Computed values

PtTi5O12 [P21212] was studied in DFT-r2SCAN, where its density equals 5.59 g/cm³, its energy above competing phases equals 23 meV/atom and its cohesive energy equals 6.36 eV/atom.
Within r²SCAN+rVV10, TlCaSn2N2 [P-3m1] is found to have a density of 7.48 g/cm³, a cohesive energy of 3.89 eV/atom and a states at Fermi level of 0.137 per eV per atom.
Mn8PdSi15O40 [P-1] was studied in r²SCAN+U, where its density equals 4.23 g/cm³.
Within DFT-r2SCAN, NiIr3Si3As [R3] (spin-unpolarized) is found to have a density of 12.15 g/cm³, a cohesive energy of 5.64 eV/atom and a states at Fermi level of 0.375 per eV per atom.
YAlN2 [Fdd2] was studied in DFT-r2SCAN, where its density equals 4.71 g/cm³ and its cohesive energy equals 5.86 eV/atom.
LiCu4Mg9BeAl5Te20 [I-4] was studied in r²SCAN+rVV10, where its density equals 4.44 g/cm³, its energy above competing phases equals 22 meV/atom and its cohesive energy equals 3.39 eV/atom.
Within r²SCAN+rVV10, ScHf6N8 [Fm-3m] is found to have a density of 11.38 g/cm³, an energy above competing phases of 28 meV/atom, a cohesive energy of 7.52 eV/atom and a states at Fermi level of 0.12 per eV per atom.
Within r²SCAN+rVV10, SrMg2Se3 [P-3m1] is found to have a density of 4.41 g/cm³, an energy above competing phases of 56 meV/atom and a cohesive energy of 4.00 eV/atom.
La15Ni9O32 [P1] was studied in r²SCAN+U, where its density equals 6.86 g/cm³ and its energy above competing phases equals 35 meV/atom.
Ag48PbS23 [Amm2] was studied in r²SCANh, where its density equals 6.76 g/cm³.
BiAl(BO3)2 [R-3c] was studied in DFT-r2SCAN, where its density equals 5.75 g/cm³, its energy above competing phases equals 12 meV/atom and its cohesive energy equals 6.00 eV/atom.
Fe12GeSi8Te3 [P4mm] was studied in DFT-r2SCAN, where its density equals 6.34 g/cm³, its energy above competing phases equals 164 meV/atom, its cohesive energy equals 4.39 eV/atom and its states at Fermi level equals 0.37 per eV per atom.
Pr3CBr5 [C2/m] was studied in r²SCAN+rVV10, where its density equals 5.24 g/cm³ and its energy above competing phases equals 79 meV/atom.
Nb2O5 [P4/n] was studied in DFT-r2SCAN, where its density equals 4.46 g/cm³ and its cohesive energy equals 6.71 eV/atom. When Nb2O5 (phase not stated) is measured, the density is 4.568 g/cm³ (single crystal, specific gravity, crystals from hydrosulphate fusion) and the cohesive energy is 6.79 eV per atom.
Within DFT-r2SCAN, Ca2Sn3O8 [C2/m] is found to have a density of 5.20 g/cm³, an energy above competing phases of 17 meV/atom and a cohesive energy of 5.16 eV/atom.
Re2AlGe [P4mm] was studied in DFT-r2SCAN, where its density equals 13.80 g/cm³, its energy above competing phases equals 148 meV/atom, its cohesive energy equals 5.72 eV/atom and its states at Fermi level equals 0.34 per eV per atom.